1. tantalum vanadium oxide (Ta₉VO₂₅) in I4̄, (110) surface plane: r2SCAN meta-GGA surface energy 1.13 J/m2
2. Ti-Al compound TiAl₇ in P4/nmm, (001) surface plane: r2SCAN meta-GGA surface energy 1.04 J/m2
3. Sr₃LaTiNb₃O₁₂(101̄0) slab in R3̄m: r2SCAN meta-GGA surface energy 1.34 J/m2
4. KTaSb₂O₆(100) slab in Pc: r2SCAN meta-GGA (remark: may be polar) surface energy 0.36 J/m2
5. NdCrOSeS(001) slab in C2/m: r2SCAN meta-GGA (remark: may be polar) surface energy 1.03 J/m2
6. lanthanum gallium nitride (LaGa₂N₃) in Cmc2₁, (100) surface plane: r2SCAN meta-GGA surface energy 1.25 J/m2
7. hafnium copper gallium antimonide (Hf₁₀CuGa₂Sb₅) in Cm, (110) surface plane: r²SCAN+rVV10 surface energy 1.82 J/m2
8. Cs₃SbTe₄(100) slab in Pnma: r²SCAN+rVV10 surface energy 0.27 J/m2
9. cubic scandium dodecaboride(311) slab: r2SCAN meta-GGA surface energy 2.91 J/m2
10. copper zinc sulfide (Cu₃Zn₂S₅) in R3m, (112̄0) surface plane: r2SCAN meta-GGA surface energy 0.56 J/m2
11. titanium(IV) oxide (TiO₂) in Pbcn, (112) surface plane: r2SCAN meta-GGA surface energy 1.01 J/m2; vs lab value: TiO2 (rutile, P42/mnm): mean surface energy 2.2 J/m² (surface enthalpy)
12. trifluoramine (NF₃) in P6₃mc, (202̄1) surface plane: r²SCAN+rVV10 surface energy 0.08 J/m2
13. Ba8PtHf7O24 in P-3m1, (10-13) surface: r2SCAN meta-GGA (remark: may be polar) surface energy 1.24 J/m2
14. Sc-Rh-Ga compound ScRh₃Ga₂ in Cmmm, (131) surface plane: r2SCAN meta-GGA surface energy 1.60 J/m2
15. Sn₂SeS(010) slab in Pmc2₁: r²SCAN+rVV10 surface energy 0.36 J/m2
16. HfIrAs in Pnma, (100) surface: r²SCAN+rVV10 surface energy 1.78 J/m2
17. Zr6RuOs2 in I4/mcm, (100) surface: r2SCAN meta-GGA surface energy 2.00 J/m2
18. NaCa₂Zn₄N₄F(101) slab in P2₁/m: r2SCAN meta-GGA surface energy 0.81 J/m2
19. Zr-Re compound Zr₈Re in C2/m, (203̄) surface plane: r2SCAN meta-GGA (remark: perhaps lowered by a distortion) surface energy 1.64 J/m2
20. Ba-Ag-Zn compound Ba₆Ag₂Zn in Fmmm, (010) surface plane: r²SCAN+rVV10 surface energy 0.38 J/m2
21. chalcopyrite ZnSnP2 in I-42d, (116) surface: r2SCAN meta-GGA surface energy 0.91 J/m2
22. W5Mo in Cmmm, (331) surface: r²SCAN+rVV10 surface energy 4.00 J/m2
23. Gd-Mn-Cu compound GdMnCu₄ in F4̄3m, (100) surface plane: r2SCAN meta-GGA surface energy 1.50 J/m2
24. Cs-Cd-Zn-Sn compound Cs₄CdZnSn₂ in P4₂/m, (001) surface plane: r²SCAN+rVV10 surface energy 0.20 J/m2
25. cubic calcium difluoride(331) slab: r2SCAN meta-GGA surface energy 0.65 J/m2; vs lab value: CaF2 (Fm-3m): surface energy 0.45 J/m² (298 K)
26. FeNi2Pt in P42/mmc, (001) surface: r2SCAN meta-GGA surface energy 2.39 J/m2
27. palladium platinum telluride (PdPt₂Te₃) in P6₃/mmc, (101̄2) surface plane: r²SCAN+rVV10 surface energy 0.56 J/m2
28. Ta-Pd-Pt compound TaPdPt₂ in P2₁/m, (101̄) surface plane: r2SCAN meta-GGA surface energy 2.14 J/m2
29. Ba₂Si₅N₈(101) slab in Pmn2₁: r2SCAN meta-GGA (remark: may be polar) surface energy 1.97 J/m2
30. Na₂LiTaNb₂O₆(001) slab in Cmcm: r2SCAN meta-GGA surface energy 1.09 J/m2
31. Lu2MoO6 in P2/c, (013) surface: r²SCAN+U (remark: may be polar) surface energy 1.14 J/m2
32. Au-Cd compound Au₂Cd₃ in Cmcm, (010) surface plane: r2SCAN meta-GGA surface energy 0.55 J/m2